DFT results

Within r2SCAN, Ti4GeC2Sb in P-6m2, no. 187 is found to have an interband ε2 (0.5 eV) of 52, an interband ε2 (0.75 eV) of 40, an interband ε2 (1 eV) of 38, an interband ε2 (1.25 eV) of 22, an interband ε2 (1.5 eV) of 18 and an interband ε2 (2 eV) of 16. Ca2MgPt3Al4 in P-4m2, no. 115 was studied in r2SCAN, where its interband ε2 (3 eV) equals 4.6 and its interband ε2 (5 eV) equals 5.6. Within r2SCAN, Sc3Co2Cu in P4/mmm, no. 123 is found to have an interband ε2 (0.5 eV) of 22, an interband ε2 (0.75 eV) of 12, an interband ε2 (1 eV) of 17, an interband ε2 (1.25 eV) of 18, an interband ε2 (1.5 eV) of 14 and an interband ε2 (2 eV) of 14. Within r2SCAN, TaGeSi in P4/nmm is found to have an interband ε2 (0.5 eV) of 35, an interband ε2 (0.75 eV) of 18, an interband ε2 (1 eV) of 19, an interband ε2 (1.25 eV) of 16, an interband ε2 (1.5 eV) of 13 and an interband ε2 (2 eV) of 11. Within r2SCAN, EuAgAs in P63/mmc is found to have an interband ε2 (0.5 eV) of 15, an interband ε2 (0.75 eV) of 13, an interband ε2 (1 eV) of 8.2, an interband ε2 (1.25 eV) of 5.0, an interband ε2 (1.5 eV) of 4.0 and an interband ε2 (2 eV) of 6.7. Mg10Ag3Au3 in P-62m was studied in r2SCAN, where its interband ε2 (3 eV) equals 4.7 and its interband ε2 (5 eV) equals 2.4. HfIr6Al5 in Immm, no. 71 was studied in r2SCAN, where its interband ε2 (3 eV) equals 13 and its interband ε2 (5 eV) equals 10. Within r2SCAN+rVV10, La3SiN in Pnma, no. 62 is found to have an interband ε2 (3 eV) of 11 and an interband ε2 (5 eV) of 7.0. Within r2SCAN, MgRuRhSn in F-43m is found to have an interband ε2 (3 eV) of 10 and an interband ε2 (5 eV) of 7.1. Within r2SCAN, Sc6RuGa5 in Cmmm, no. 65 is found to have an interband ε2 (3 eV) of 18 and an interband ε2 (5 eV) of 8.3. Cu4Al in I4/m was studied in r2SCAN, where its interband ε2 (0.5 eV) equals 44, its interband ε2 (0.75 eV) equals 38, its interband ε2 (1 eV) equals 12, its interband ε2 (1.25 eV) equals 5.7, its interband ε2 (1.5 eV) equals 3.2 and its interband ε2 (2 eV) equals 1.5. YPt3Ga2 in P6/mmm was studied in r2SCAN, where its interband ε2 (0.5 eV) equals 19, its interband ε2 (0.75 eV) equals 37, its interband ε2 (1 eV) equals 30, its interband ε2 (1.25 eV) equals 20, its interband ε2 (1.5 eV) equals 16 and its interband ε2 (2 eV) equals 12. Within r2SCAN, BaSr2CaPt in P4/mmm, no. 123 is found to have an interband ε2 (3 eV) of 5.4 and an interband ε2 (5 eV) of 1.9. Within r2SCAN, PtAl4Ge in P4/mmm, no. 123 is found to have an interband ε2 (0.5 eV) of 55, an interband ε2 (0.75 eV) of 38, an interband ε2 (1 eV) of 16, an interband ε2 (1.25 eV) of 8.2, an interband ε2 (1.5 eV) of 8.1 and an interband ε2 (2 eV) of 9.5. Within r2SCAN+rVV10, AuMo6Se6 in C2/m, no. 12 is found to have an interband ε2 (3 eV) of 16 and an interband ε2 (5 eV) of 12. MoRu2Zn in Fm-3m was studied in r2SCAN, where its interband ε2 (3 eV) equals 44 and its interband ε2 (5 eV) equals 11.